Computed values

HSE predicts that Mn2Fe3 (C2/m) has an electronic density of states near the Fermi level (within about 0.2 eV) of 0.299 states/eV per atom, a degree of spin polarisation around EF of -10.51 % and a highest spin moment of any atom of 4.023 μB. r²SCAN gives Hf8 Pd1 (I4/mmm, No. 139) (remark: without LO-TO splitting) an ω_max(Γ) of 147 1/cm.